Computed values

- chalcopyrite zinc germanium arsenide [I-42d, No. 122]: PBEsol elastic constant C44 52.07 GPa, Poisson's ratio (Hill average) 0.256, longitudinal speed of sound in a polycrystal 4.779 km/s, transverse speed of sound in a polycrystal 2.739 km/s, elastic Debye temperature 321.1 K [measured: transverse speed of sound 2.73 km/s, Debye temperature 263 K (from elastic constants)]